First-principles data

At the HSE06 hybrid DFT level, BeTe (space group F4̄3m) (+2% uniaxial deformation along [111]) shows a calculated minimum vertical band gap of 4.154 eV. In the lab, unstrained BeTe (zinc blende, F-43m) shows a smallest direct gap of 4.1 eV (300 K, optical reflection).
At the DFT (PBEsol) level, SiGe (space group P6̄m2) ((101̄0) in-plane biaxial strain of -1.2%) (remark: doubtful: the gap is so narrow that the bands may be crossed or inverted) shows a calculated minimum vertical band gap of 0.341 eV.
According to r2SCAN meta-GGA, InAlPSb (space group P3m1) (lattice fixed to that of InAlAsSb) has a calculated minimum vertical band gap of 0.253 eV.
At the DFT (PBEsol) level, BeZnS₂ (space group P3m1) (-1% uniaxial deformation along [0001]) shows a calculated minimum vertical band gap of 3.236 eV.
At the GW (G₀W₀@PBE) level, cubic ZnS (-0.75% uniaxial deformation along [111]) shows a calculated minimum vertical band gap of 3.365 eV. Measurements on unstrained ZnS (zincblende, F-43m) find a band gap of 3.7 eV (300 K).
At the PBE0 level, 2H-SiC (space group P6₃mc) ((112̄0) in-plane biaxial strain of +0.8%) shows a calculated minimum vertical band gap of 5.797 eV. Experimentally, unstrained SiC (cubic, F-43m) has a smallest direct gap of 6.0 eV (300 K).
At the PBE+D3(BJ) level, hexagonal La₂O₂S (space group P3̄m1) ((0001) in-plane biaxial strain of +1.6%) shows a calculated minimum vertical band gap of 3.497 eV.
At the r2SCAN meta-GGA level, CsO (space group Immm) ((001) in-plane biaxial strain of +1.2%) shows a calculated minimum vertical band gap of 2.150 eV.